[HSE06] ordered Zn₀.₅Cd₀.₅S in Pm, no. 6: mean atomic volume = 22.6 Å3/atom
[evGW0@r²SCAN] AgGa₂S₃I in P1, no. 1, neutral S vacancy (V_S) (next to 3 Ga), 35-atom cell: calculated largest energy gap near the Fermi level = 2.051 eV, calculated energy of the lowest unoccupied state relative to the highest occupied state = 2.051 eV
[r²SCAN] (100) NbNiAl₂ surface in I4̄m2, no. 119, 5.7 Å film: D(E) averaged from about 0.2 eV below to about 0.2 eV above EF = 0.665 states/eV per atom
[HISS+SOC] (110) Ge₃C₂ surface in Imm2, no. 44, 8.1 Å film (remark: doubtful: this k-mesh is coarse for a metal): E_vac − E_CBM = 4.43 eV
[HSE06] stannite Cu₂CdGeSe₄ in I4̄2m, no. 121, Ag atom occupying a Cd lattice site (Ag_Cd), 1 in 5 (remark: doubtful: it includes the strain energy of another functional's geometry): substitution energy = 1.52 eV
[DD-r²SCANH] Ba5Bi2O2 in P4/mmm: calculated largest energy gap near the Fermi level = 0.980 eV, calculated energy of the lowest unoccupied state relative to the highest occupied state = 0.980 eV
[vdW-DF3-opt2] (112̄0) CsNaHgF₆ surface in P312, no. 149, 11.8 Å film (remark: doubtful: it includes the strain energy of another functional's geometry): E_surf = 0.27 J/m²
[PET-OMat-S (machine-learned potential)] CaMg₂Cu₄ in I4/mmm, no. 139: formation energy per atom = -0.09 eV atom⁻¹
[PBEsol] NaCeSe₂ in R3̄m, no. 166: mean atomic volume = 26.6 Å3/atom
[PBEsol] Ga₃AlNP₃ in P3m1, no. 156, Zn atom occupying a Ga lattice site (Zn_Ga) (next to 1 N), 1 in 12: calculated energy of the lowest unoccupied state relative to the highest occupied state = 0.000 eV
[optB86b-vdW] PH₄I in P4/nmm, no. 129, Ge atom occupying a P lattice site (Ge_P), 1 in 8 (remark: doubtful: the moment doesn't fit the electron count, so bands are partly filled on this k-mesh): total spin moment per cell = 0.710 Bohr magnetons, maximum site-projected spin moment = 0.052 Bohr magnetons
[PBEsol] (100) ThSi2-type USi₂ surface, 5.8 Å film: work function Φ = 3.75 eV; vs expt.: USi2 (phase not stated): work function = 3 eV (thermionic emission)